r2SCAN with the coupling to phonons gives Nb₄ErC₅ (C2/m) a linear specific heat coefficient at the r2SCAN level of 15.38 mJ/(mol K²).
r2SCAN with the coupling to phonons predicts that Nb$_4$KO$_5$F (P4/mmm) has a linear specific heat coefficient at the r2SCAN level of 5.72 mJ/(mol K²).
r2SCAN with the coupling to phonons predicts that Na2PtH2 (I4/mmm) has a linear specific heat coefficient at the r2SCAN level of 0.63 mJ/(mol K²).
r2SCAN with the coupling to phonons predicts that YSn4As5 (I4/m) has a linear specific heat coefficient at the r2SCAN level of 11.60 mJ/(mol K²).